{"formula": "FeNbAs", "sg": "No. 216", "xc": "r2SCAN meta-GGA", "mean Nb Bader volume [Å^3]": 14.0, "mean Fe Bader volume [Å^3]": 12.4, "mean As Bader volume [Å^3]": 19.0}
{"formula": "C14H26Cl4Hg2N2O4P2S2", "sg": "No. 2", "xc": "r2SCAN+rVV10", "mean N Bader volume [Å^3]": 14.1, "mean H Bader volume [Å^3]": 6.2, "mean Hg Bader volume [Å^3]": 22.7, "mean C Bader volume [Å^3]": 9.8, "mean P Bader volume [Å^3]": 4.4, "mean O Bader volume [Å^3]": 14.5}
{"formula": "AlNi4Hf", "sg": "No. 216", "xc": "r2SCAN meta-GGA", "mean Hf Bader volume [Å^3]": 13.1, "mean Ni Bader volume [Å^3]": 13.1, "mean Al Bader volume [Å^3]": 10.0}
{"formula": "TlRb3As2", "sg": "No. 72", "xc": "r2SCAN+rVV10", "mean Rb Bader volume [Å^3]": 32.4, "mean Tl Bader volume [Å^3]": 26.8, "mean As Bader volume [Å^3]": 47.5}
{"formula": "Sn3Pd12Sb", "sg": "No. 123", "xc": "r2SCAN meta-GGA", "mean Pd Bader volume [Å^3]": 16.1, "mean Sn Bader volume [Å^3]": 15.6, "mean Sb Bader volume [Å^3]": 17.1}
{"formula": "Pd2Ni2TiZr2As4", "sg": "No. 6", "xc": "r2SCAN meta-GGA", "mean Zr Bader volume [Å^3]": 13.8, "mean Ti Bader volume [Å^3]": 10.7, "mean Ni Bader volume [Å^3]": 12.7, "mean Pd Bader volume [Å^3]": 18.5, "mean As Bader volume [Å^3]": 20.9}
{"formula": "GaSc5Si2", "sg": "No. 140", "xc": "r2SCAN meta-GGA", "mean Sc Bader volume [Å^3]": 13.4, "mean Ga Bader volume [Å^3]": 36.3, "mean Si Bader volume [Å^3]": 27.8}
{"formula": "Ti3Si", "sg": "No. 59", "xc": "r2SCAN meta-GGA", "mean Ti Bader volume [Å^3]": 12.9, "mean Si Bader volume [Å^3]": 22.9}
{"formula": "Ag3BaSi2", "sg": "No. 12", "xc": "r2SCAN meta-GGA", "mean Ba Bader volume [Å^3]": 26.8, "mean Ag Bader volume [Å^3]": 20.1, "mean Si Bader volume [Å^3]": 20.9}
{"formula": "LaMg4Zn2", "sg": "P42/mnm", "xc": "r2SCAN meta-GGA", "mean La Bader volume [Å^3]": 26.8, "mean Mg Bader volume [Å^3]": 10.7, "mean Zn Bader volume [Å^3]": 43.5}
{"formula": "Ir4MgY2Si3", "sg": "No. 115", "xc": "r2SCAN meta-GGA", "mean Y Bader volume [Å^3]": 14.5, "mean Mg Bader volume [Å^3]": 5.2, "mean Ir Bader volume [Å^3]": 25.2, "mean Si Bader volume [Å^3]": 11.9}
{"formula": "Rb3NdBi2S6", "sg": "C2/m", "xc": "r2SCAN+rVV10", "mean Rb Bader volume [Å^3]": 27.6, "mean Nd Bader volume [Å^3]": 19.4, "mean Bi Bader volume [Å^3]": 22.3, "mean S Bader volume [Å^3]": 32.7}
{"formula": "HgTbCsSe3", "sg": "No. 63", "xc": "r2SCAN+rVV10", "mean Cs Bader volume [Å^3]": 37.4, "mean Tb Bader volume [Å^3]": 16.9, "mean Hg Bader volume [Å^3]": 24.0, "mean Se Bader volume [Å^3]": 35.7}
{"formula": "YbRb2Br4", "sg": "No. 139", "xc": "r2SCAN+rVV10", "mean Rb Bader volume [Å^3]": 31.3, "mean Yb Bader volume [Å^3]": 16.0, "mean Br Bader volume [Å^3]": 43.5}
{"formula": "Pd2EuAs2", "sg": "No. 139", "xc": "r2SCAN meta-GGA", "mean Eu Bader volume [Å^3]": 19.4, "mean Pd Bader volume [Å^3]": 18.6, "mean As Bader volume [Å^3]": 20.0}
{"formula": "Sr2BaTeO6", "sg": "No. 14", "xc": "r2SCAN meta-GGA", "mean Ba Bader volume [Å^3]": 23.6, "mean Sr Bader volume [Å^3]": 17.3, "mean Te Bader volume [Å^3]": 8.6, "mean O Bader volume [Å^3]": 15.4}
{"formula": "Cu3Lu2CsSe5", "sg": "No. 63", "xc": "r2SCAN meta-GGA", "mean Cs Bader volume [Å^3]": 33.0, "mean Lu Bader volume [Å^3]": 14.3, "mean Cu Bader volume [Å^3]": 14.9, "mean Se Bader volume [Å^3]": 29.5}
{"formula": "Zn6Au2Ti", "sg": "No. 12", "xc": "r2SCAN meta-GGA", "mean Ti Bader volume [Å^3]": 10.7, "mean Au Bader volume [Å^3]": 22.1, "mean Zn Bader volume [Å^3]": 14.1}
{"formula": "BaAcAlSe4", "sg": "P21/m", "xc": "r2SCAN+rVV10", "mean Ba Bader volume [Å^3]": 28.0, "mean Al Bader volume [Å^3]": 5.7, "mean Ac Bader volume [Å^3]": 25.4, "mean Se Bader volume [Å^3]": 37.3}
{"formula": "Sn12Ag4Ca", "sg": "No. 204", "xc": "r2SCAN meta-GGA", "mean Ca Bader volume [Å^3]": 17.9, "mean Ag Bader volume [Å^3]": 22.5, "mean Sn Bader volume [Å^3]": 28.7}
{"formula": "Sn2CuS4", "sg": "No. 227", "xc": "r2SCAN meta-GGA", "mean Cu Bader volume [Å^3]": 14.3, "mean Sn Bader volume [Å^3]": 16.2, "mean S Bader volume [Å^3]": 25.4}
{"formula": "C8H10KNO6S", "sg": "No. 2", "xc": "r2SCAN+rVV10", "mean K Bader volume [Å^3]": 19.3, "mean C Bader volume [Å^3]": 9.6, "mean O Bader volume [Å^3]": 16.8, "mean N Bader volume [Å^3]": 14.5, "mean H Bader volume [Å^3]": 5.1, "mean S Bader volume [Å^3]": 3.9}
{"formula": "CrMo14Nb", "sg": "No. 123", "xc": "r2SCAN meta-GGA", "mean Nb Bader volume [Å^3]": 13.9, "mean Mo Bader volume [Å^3]": 15.9, "mean Cr Bader volume [Å^3]": 12.1}
{"formula": "BiSn3Pd12", "sg": "No. 123", "xc": "r2SCAN meta-GGA", "mean Pd Bader volume [Å^3]": 16.3, "mean Sn Bader volume [Å^3]": 15.6, "mean Bi Bader volume [Å^3]": 18.6}